crystal & space group & system & functional & result \\
\hline
BaPt2Zn2 & I4/mmm & - & r2SCAN+SOC & volume 20.8 Å³/atom \\
Pb$_{2}$RuBiO$_{6}$ & - & (001) film, film thickness ~8 Å, plane indexed on the ordered lattice, Ba replacing the outermost Pb atoms & DFT (LDA) & magnetic moment 0.28 μB/atom \\